Relaxed structures from a DFT study of an ordered monolayer of the phosphonic acid C11H25O4P (R-PO(OH)2 → RPO3H* + H*, R = 11-hydroxyundecyl, H* on a surface anion) on bare monoclinic ZrO2(-111)

They can include metastable forms, forms that only their symmetry keeps from distorting, and reference structures, such as a clean host or a free molecule. Many lattices were held, and may come from another functional. Learned potentials proposed many of the starting structures, and made any amorphous part.

A slab (22 C, 50 H, 32 O, 2 P and 12 Zr atoms), relaxed in rev-vdW-DF2 with the first 12 atoms held:
118
Lattice="6.3199 3.705 0 -5.6504 3.705 0 0 0 48" pbc="T T F"
O -3.968 3.232 1
O 5.032 4.147 1.446
O -1.214 4.237 1.537
Zr -2.443 2.347 1.899
O 2.582 4.364 1.926
O 1.8 2.027 2.142
Zr 3.832 2.599 2.155
Zr 0.589 0.353 2.428
Zr 0.657 3.833 2.431
O 0.226 5.848 2.948
O -0.562 2.257 3.149
O -3.377 3.098 3.498
O 3.764 2.95 4.147
O 1.042 3.915 4.528
O 0.242 0.294 4.752
Zr -0.117 5.778 5.093
Zr -0.273 2.3 5.295
O -1.4 4.161 5.26
Zr -3.361 3.545 5.513
O -2.232 1.718 5.562
Zr 2.816 3.846 5.794
O 1.795 1.867 6.052
O 1.661 5.677 6.341
O 4.535 2.955 6.682
O -0.283 2.65 7.362
O -3.038 3.659 7.729
O 2.434 3.699 7.928
Zr 1.431 1.746 8.169
O 0.203 0.135 8.548
Zr 1.981 5.712 8.556
O -0.013 5.108 8.677
Zr 4.528 3.334 8.752
Zr -1.251 3.505 9.014
O -2.313 1.605 9.17
O -2.491 5.419 9.51
O 0.499 2.603 9.846
H -2.493 5.425 10.492
H 0.494 1.944 10.607
O 1.769 5.94 10.729
O 5.006 3.094 10.864
O -1.647 3.674 11.148
P 0.728 6.789 11.554
O 0.63 0.806 11.749
H 2.997 5.487 11.708
O -2.625 1.721 12.451
P -1.748 3.03 12.523
H 0.078 1.822 12.604
O -0.375 2.621 13.142
H 0.219 5.028 13.122
H -3.456 4.45 13.155
C 0.606 6.055 13.214
H -1.886 5.136 13.54
C -2.486 4.216 13.627
H 1.641 5.951 13.583
H 4.394 3.311 13.812
H -0.498 0.56 14.089
C 5.439 3.238 14.163
C -2.68 3.851 15.101
H -3.214 2.888 15.203
H 1.171 1.319 15.303
H 2.653 2.237 15.487
H -1.701 3.716 15.596
C -0.193 6.592 15.658
C 2.177 1.277 15.759
H -0.667 5.613 15.853
H 3.705 4.094 16.031
H 0.852 6.503 16.011
H -1.096 1.26 16.153
C 4.738 4.007 16.422
C 2.04 1.224 17.277
H 0.311 2.515 17.302
H 1.846 3.365 17.422
H -4.148 4.013 17.587
H -2.607 4.866 17.743
C 1.308 2.467 17.781
C 4.676 3.911 17.949
H 2.973 5.236 18.08
H -1.792 2.345 18.212
H 4.143 2.993 18.257
H 5.698 3.825 18.366
C 3.979 5.145 18.536
H -0.529 3.934 19.182
C 1.139 2.566 19.294
H 1.04 4.723 19.317
H 0.559 1.701 19.667
C 0.449 3.868 19.699
H 2.13 2.499 19.785
H -4.144 2.852 20.068
C 3.836 5.167 20.059
H -2.565 3.617 20.227
H 3.254 4.288 20.39
H -1.488 1.36 20.53
C -3.157 2.744 20.561
H -1.385 5.447 20.962
C 0.231 4.037 21.201
H 0.193 6.199 21.174
C -0.441 5.367 21.538
H -0.383 3.202 21.586
H 1.198 3.958 21.733
H 0.699 0.577 22.037
C -3.341 2.816 22.079
H -3.34 4.98 22.194
H 2.361 5.673 22.424
C -3.971 4.137 22.527
H -2.36 2.691 22.577
H 3.359 3.298 22.566
C -0.746 5.56 23.023
H 4.887 4.025 23.102
C 4.195 3.183 23.287
H -1.384 4.733 23.381
H 0.182 5.503 23.62
C -4.144 4.233 24.033
O 1.212 1.91 24.374
H -4.965 3.583 24.381
O 3.716 3.328 24.624
H -3.218 3.915 24.55
H 2.845 2.867 24.667
H 0.681 1.926 25.191

A slab (22 C, 50 H, 32 O, 2 P and 12 Zr atoms), relaxed in rev-vdW-DF2 with the first 12 atoms held:
118
Lattice="6.3199 3.705 0 -5.6504 3.705 0 0 0 48" pbc="T T F"
O -3.968 3.232 1
O 5.032 4.147 1.446
O -1.214 4.237 1.537
Zr -2.443 2.347 1.899
O 2.582 4.364 1.926
O 1.8 2.027 2.142
Zr 3.832 2.599 2.155
Zr 0.589 0.353 2.428
Zr 0.657 3.833 2.431
O 0.226 5.848 2.948
O -0.562 2.257 3.149
O -3.377 3.098 3.498
O 3.751 2.946 4.139
O 1.039 3.885 4.526
O 0.26 0.319 4.749
Zr -0.11 5.771 5.069
Zr -0.263 2.295 5.326
O -1.386 4.158 5.307
O -2.224 1.716 5.535
Zr -3.365 3.53 5.516
Zr 2.795 3.881 5.785
O 1.834 1.859 6.142
O 1.645 5.686 6.288
O 4.535 2.984 6.62
O -0.274 2.627 7.412
O -2.999 3.46 7.746
O 2.542 3.885 7.942
Zr 1.507 1.672 8.238
O -5.443 3.816 8.437
Zr 4.547 3.275 8.618
O 0.048 5.14 8.557
Zr 1.979 5.758 8.72
Zr -1.232 3.617 8.963
O -2.329 5.487 9.197
O -2.212 1.56 9.555
O 0.497 2.528 9.834
O -3.645 3.668 10.377
H -2.175 1.466 10.529
H 0.936 2.97 10.586
O 1.469 5.052 10.823
O -0.516 6.691 10.96
O -0.929 4.181 11.065
H 3.255 2.098 11.384
P 0.062 5.3 11.422
H -0.261 0.236 11.737
P -3.725 4.142 11.816
O 2.539 1.888 12.039
O 0.461 0.68 12.335
H -1.896 2.828 12.44
H 2.877 5.668 12.537
C -2.921 2.889 12.843
C 0.133 5.289 13.231
H 0.185 3.123 13.394
H 1.764 3.874 13.352
H -0.914 5.409 13.569
H 0.682 6.172 13.59
C 0.749 3.997 13.767
H -1.167 1.617 14.414
C -2.858 2.964 14.372
H 3.593 4.517 14.513
H -2.301 3.861 14.697
H -3.871 3.053 14.807
C -2.166 1.69 14.886
H 2.501 2.587 15.293
C 0.824 3.944 15.291
H 0.935 1.789 15.392
H -0.192 4.019 15.726
H 1.377 4.824 15.672
C 1.503 2.661 15.769
H 5.983 3.908 16.299
C -2.012 1.571 16.402
H 4.416 3.112 16.421
H -1.437 2.431 16.792
C 5.001 3.969 16.807
H 3.314 5.333 16.889
H -2.331 4.885 17.218
C 1.658 2.561 17.283
H -3.905 4.106 17.369
H 2.238 3.427 17.654
C -3.313 4.97 17.724
H 0.664 2.641 17.765
H 1.207 6.117 18.168
C 5.204 3.804 18.315
H -0.37 5.344 18.312
H -0.518 0.945 18.703
C 0.233 6.19 18.693
H 4.225 3.873 18.828
H -1.462 3.472 19.157
C -3.113 4.868 19.235
H -3.041 2.71 19.331
H 3.14 2.025 19.578
H 1.559 1.259 19.743
C -2.437 3.571 19.675
H 2.083 4.608 19.974
H 0.507 3.851 20.194
C 0.462 6.018 20.197
C 1.137 4.689 20.546
H 1.075 6.854 20.581
H -0.502 6.096 20.734
H -0.602 2.016 21.112
C -2.224 3.466 21.186
H 4.113 5.007 21.246
H -1.602 4.31 21.535
C -1.585 2.142 21.604
H 3.003 3.085 21.59
H -3.197 3.583 21.702
C 1.447 4.52 22.037
H 1.505 2.34 22.191
C 2.178 3.209 22.31
H 2.077 5.358 22.381
H 0.515 4.573 22.629
C -1.405 2.008 23.115
O -0.927 0.715 23.497
H -0.667 2.747 23.474
H -2.359 2.237 23.629
O 2.822 3.156 23.601
H 4.6 3.852 23.626
H 2.146 3.118 24.302

A slab (11 C, 25 H, 28 O, 1 P and 12 Zr atoms), relaxed in rev-vdW-DF2 with the first 12 atoms held:
77
Lattice="6.3199 3.705 0 -5.6504 3.705 0 0 0 48" pbc="T T F"
O -3.968 3.232 1
O 5.032 4.147 1.446
O -1.214 4.237 1.537
Zr -2.443 2.347 1.899
O 2.582 4.364 1.926
O 1.8 2.027 2.142
Zr 3.832 2.599 2.155
Zr 0.589 0.353 2.428
Zr 0.657 3.833 2.431
O 0.226 5.848 2.948
O -0.562 2.257 3.149
O -3.377 3.098 3.498
O 3.754 2.945 4.139
O 1.041 3.892 4.527
O 0.258 0.317 4.752
Zr -0.109 5.78 5.075
Zr -0.264 2.303 5.334
O -1.389 4.165 5.287
O -2.224 1.724 5.545
Zr -3.355 3.546 5.51
Zr 2.819 3.859 5.773
O 1.819 1.864 6.123
O 1.658 5.678 6.29
O 4.545 2.997 6.627
O -0.285 2.658 7.423
O -3.009 3.507 7.744
O 2.514 3.804 7.94
Zr 1.488 1.703 8.23
O 0.207 0.14 8.509
O -0.011 5.161 8.477
Zr 1.958 5.753 8.542
Zr 4.492 3.256 8.694
Zr -1.191 3.647 9.027
O -2.406 5.396 9.303
O -2.312 1.693 9.527
O 0.482 2.539 9.871
H 4.011 5.169 10.483
O 1.551 5.566 10.607
H 0.762 2.906 10.73
O 5.021 3.188 10.769
O -0.653 4.372 11.185
P 0.154 5.677 11.328
H -4.595 4.007 12.064
H -0.339 0.847 12.99
C -5.145 3.84 13.008
C 0.613 6.106 13.021
H 2.457 2.051 13.081
H 1.38 5.381 13.342
H -0.252 6.004 13.696
C 1.956 1.913 14.06
H 1.089 2.605 14.063
H -3.339 3.485 14.138
H 3.812 3.973 14.131
C -4.202 4.177 14.16
H -1.081 2.097 15.142
C 3.367 3.76 15.123
H -4.706 4.024 15.134
H -1.839 5.347 15.13
C 2.922 2.299 15.178
H 2.47 4.41 15.183
H 0.343 3.909 16.039
C -1.527 1.907 16.138
H 2.454 2.095 16.161
H -2.417 2.565 16.194
H 5.247 3.494 16.169
C 4.358 4.149 16.222
H 1.941 5.548 17.002
C -0.081 3.78 17.055
H -0.948 4.459 17.12
H 0.339 1.654 17.205
C -0.537 2.329 17.225
H 3.912 3.953 17.215
O 1.44 5.555 17.84
H 1.804 3.501 18.1
C 0.96 4.219 18.078
H -1.003 2.194 18.218
H 0.522 4.243 19.088

A slab (11 C, 25 H, 28 O, 1 P and 12 Zr atoms), relaxed in rev-vdW-DF2 with the first 12 atoms held:
77
Lattice="6.3199 3.705 0 -5.6504 3.705 0 0 0 48" pbc="T T F"
O -3.968 3.232 1
O 5.032 4.147 1.446
O -1.214 4.237 1.537
Zr -2.443 2.347 1.899
O 2.582 4.364 1.926
O 1.8 2.027 2.142
Zr 3.832 2.599 2.155
Zr 0.589 0.353 2.428
Zr 0.657 3.833 2.431
O 0.226 5.848 2.948
O -0.562 2.257 3.149
O -3.377 3.098 3.498
O 3.754 2.944 4.138
O 1.041 3.892 4.527
O 0.259 0.317 4.751
Zr -0.113 5.779 5.078
Zr -0.264 2.303 5.331
O -1.389 4.165 5.293
O -2.225 1.724 5.539
Zr -3.358 3.541 5.511
Zr 2.816 3.863 5.775
O 1.824 1.862 6.12
O 1.656 5.679 6.294
O 4.545 3.001 6.628
O -0.283 2.65 7.417
O -3.017 3.496 7.748
O 2.515 3.813 7.94
Zr 1.487 1.696 8.222
O 0.206 0.135 8.519
O -0.009 5.161 8.476
Zr 1.952 5.75 8.565
Zr 4.491 3.259 8.693
Zr -1.194 3.643 9.019
O -2.405 5.402 9.281
O -2.316 1.69 9.54
O 0.486 2.531 9.858
H 4.039 5.161 10.494
H 0.774 2.887 10.718
O 1.529 5.569 10.653
O 5.004 3.187 10.789
O -0.693 4.349 11.106
P 0.111 5.652 11.326
H 3.221 5.713 12.689
C 0.339 5.896 13.096
H 0.521 6.975 13.241
H 1.488 4.051 13.337
H -0.648 5.674 13.539
H -0.653 1.842 13.666
C 2.834 5.715 13.724
C 1.445 5.069 13.768
H -3.572 3.076 14.015
H 3.877 3.943 14.391
H 1.686 1.73 14.733
C -1.099 1.909 14.679
C 3.814 5.014 14.663
H 1.168 4.926 14.827
H -1.162 2.993 14.905
H -0.144 0.141 15.484
C -0.185 1.226 15.7
C 1.236 1.787 15.745
H 3.403 5.037 15.693
H -1.661 5.369 15.789
H 1.201 2.86 16.006
H -3.449 3.695 16.481
H -0.641 1.31 16.706
C -3.509 4.77 16.743
H 0.66 5.297 16.811
C -2.098 5.358 16.808
H 3.487 2.71 17.128
H -1.066 3.54 17.398
H 1.683 1.113 17.749
C -1.163 4.586 17.742
C 0.227 5.204 17.82
H 0.173 6.227 18.245
O 1.171 4.401 18.552
H -1.605 4.546 18.757
H 0.844 4.307 19.466

A slab (11 C, 25 H, 28 O, 1 P and 12 Zr atoms), relaxed in rev-vdW-DF2 with the first 12 atoms held:
77
Lattice="6.3199 3.705 0 -5.6504 3.705 0 0 0 48" pbc="T T F"
O -3.968 3.232 1
O 5.032 4.147 1.446
O -1.214 4.237 1.537
Zr -2.443 2.347 1.899
O 2.582 4.364 1.926
O 1.8 2.027 2.142
Zr 3.832 2.599 2.155
Zr 0.589 0.353 2.428
Zr 0.657 3.833 2.431
O 0.226 5.848 2.948
O -0.562 2.257 3.149
O -3.377 3.098 3.498
O 3.754 2.943 4.139
O 1.04 3.891 4.527
O 0.258 0.315 4.751
Zr -0.113 5.779 5.078
Zr -0.264 2.301 5.332
O -1.389 4.164 5.292
O -2.226 1.723 5.539
Zr -3.356 3.541 5.509
Zr 2.818 3.859 5.775
O 1.822 1.86 6.12
O 1.656 5.677 6.292
O 4.545 3 6.632
O -0.283 2.647 7.417
O -3.016 3.498 7.745
O 2.515 3.805 7.939
Zr 1.488 1.694 8.223
O 0.202 0.134 8.518
O -0.016 5.157 8.469
Zr 1.95 5.748 8.549
Zr 4.491 3.252 8.701
Zr -1.195 3.639 9.019
O -2.407 5.397 9.292
O -2.316 1.683 9.535
O 0.485 2.528 9.857
H 4.026 5.167 10.493
O 1.523 5.572 10.611
H 0.766 2.871 10.724
O 5.005 3.178 10.819
O -0.685 4.341 11.12
P 0.124 5.64 11.331
H 2.308 4.682 12.639
C 0.526 5.85 13.08
H 0.749 6.926 13.19
H -1.794 1.387 13.517
C 1.742 5.007 13.529
H -0.38 5.648 13.676
H -3.497 3.103 14.025
H 1.399 4.086 14.031
H 0.565 1.765 14.428
C 2.701 5.787 14.437
C 4.087 5.149 14.533
H 4 4.103 14.885
H -1.272 3.281 15.144
H 2.905 1.998 15.374
H 2.267 5.908 15.447
C 0.147 1.681 15.452
C -1.284 2.217 15.45
H 0.144 0.6 15.687
H 1.061 3.494 16.217
H -0.4 5.978 16.253
C 2.506 1.898 16.404
C 1.067 2.409 16.432
H -1.686 2.204 16.484
H -3.132 4.52 16.626
H 3.377 3.724 17.168
C -0.771 5.866 17.289
C 3.429 2.638 17.374
H 0.663 2.309 17.459
H -0.708 4.789 17.529
H 5.754 4.01 17.989
O 1.495 6.14 18.02
C 0.154 6.632 18.216
H 3.052 2.511 18.407
H -4.217 2.961 18.571
H -0.158 6.491 19.27
